Calculated properties

## gaseous CoH(cod), name: (1,5-cyclooctadiene)hydridocobalt
binary-encounter-Bethe (BEB) theory on G0W0 levels//ωB97X-D3(BJ) results
remark: not checked against measurements; a ground state's spin is unsure
total electron impact ionisation cross-section at 50 eV: 23.9 Å²
total electron impact ionisation cross-section at 70 eV: 25.5 Å²
total electron impact ionisation cross-section at 100 eV: 25.2 Å²
total electron impact ionisation cross-section at 200 eV: 20.7 Å²
total electron impact ionisation cross-section at 500 eV: 12.7 Å²
total electron impact ionisation cross-section at 1000 eV: 7.84 Å²

## gaseous Ni(N2), name: (dinitrogen)nickel
binary-encounter-Bethe (BEB) theory on G0W0 levels//ωB97X-D3(BJ) results
remark: not checked against measurements
total electron impact ionisation cross-section at 50 eV: 7.89 Å²
total electron impact ionisation cross-section at 70 eV: 8.65 Å²
total electron impact ionisation cross-section at 100 eV: 8.96 Å²
total electron impact ionisation cross-section at 200 eV: 8.17 Å²
total electron impact ionisation cross-section at 500 eV: 5.60 Å²
total electron impact ionisation cross-section at 1000 eV: 3.65 Å²

## gaseous Sn(tBu)(NMe2)2, name: (tert-butyl)bis(dimethylamido)tin
binary-encounter-Bethe (BEB) theory on G0W0 levels//ωB97X-D3(BJ) results
remark: not checked against measurements
total electron impact ionisation cross-section at 50 eV: 33.3 Å²
total electron impact ionisation cross-section at 70 eV: 34.6 Å²
total electron impact ionisation cross-section at 100 eV: 33.2 Å²
total electron impact ionisation cross-section at 200 eV: 25.8 Å²
total electron impact ionisation cross-section at 500 eV: 14.9 Å²
total electron impact ionisation cross-section at 1000 eV: 8.95 Å²

## gaseous Ru(CNMe), name: (methyl isocyanide)ruthenium
binary-encounter-Bethe (BEB) theory on G0W0 levels//ωB97X-D3(BJ) results
remark: not checked against measurements
total electron impact ionisation cross-section at 50 eV: 16.8 Å²
total electron impact ionisation cross-section at 70 eV: 17.2 Å²
total electron impact ionisation cross-section at 100 eV: 16.4 Å²
total electron impact ionisation cross-section at 200 eV: 12.9 Å²
total electron impact ionisation cross-section at 500 eV: 7.55 Å²
total electron impact ionisation cross-section at 1000 eV: 4.57 Å²

## gaseous CrMe, name: methylchromium
binary-encounter-Bethe (BEB) theory on G0W0 levels//ωB97X-D3(BJ) results
remark: not checked against measurements
total electron impact ionisation cross-section at 50 eV: 8.50 Å²
total electron impact ionisation cross-section at 70 eV: 8.82 Å²
total electron impact ionisation cross-section at 100 eV: 8.58 Å²
total electron impact ionisation cross-section at 200 eV: 6.98 Å²
total electron impact ionisation cross-section at 500 eV: 4.26 Å²
total electron impact ionisation cross-section at 1000 eV: 2.63 Å²

## gaseous Fe(C2Me2)(CO)4, name: (2-butyne)tetracarbonyliron
binary-encounter-Bethe (BEB) theory on G0W0 levels//ωB97X-D3(BJ) results
remark: not checked against measurements
total electron impact ionisation cross-section at 50 eV: 23.5 Å²
total electron impact ionisation cross-section at 70 eV: 25.9 Å²
total electron impact ionisation cross-section at 100 eV: 26.2 Å²
total electron impact ionisation cross-section at 200 eV: 22.3 Å²
total electron impact ionisation cross-section at 500 eV: 13.9 Å²
total electron impact ionisation cross-section at 1000 eV: 8.64 Å²

## gaseous YEt2(OH), name: diethyl(hydroxo)yttrium
binary-encounter-Bethe (BEB) theory on G0W0 levels//ωB97X-D3(BJ) results
remark: not checked against measurements
total electron impact ionisation cross-section at 50 eV: 19.4 Å²
total electron impact ionisation cross-section at 70 eV: 20.2 Å²
total electron impact ionisation cross-section at 100 eV: 19.5 Å²
total electron impact ionisation cross-section at 200 eV: 15.3 Å²
total electron impact ionisation cross-section at 500 eV: 8.92 Å²
total electron impact ionisation cross-section at 1000 eV: 5.39 Å²

## gaseous ZrBr, name: zirconium monobromide
binary-encounter-Bethe (BEB) theory on G0W0 levels//ωB97X-D3(BJ) results
remark: not checked against measurements; a ground state's spin is unsure
total electron impact ionisation cross-section at 50 eV: 11.8 Å²
total electron impact ionisation cross-section at 70 eV: 11.5 Å²
total electron impact ionisation cross-section at 100 eV: 10.5 Å²
total electron impact ionisation cross-section at 200 eV: 7.71 Å²
total electron impact ionisation cross-section at 500 eV: 4.28 Å²
total electron impact ionisation cross-section at 1000 eV: 2.54 Å²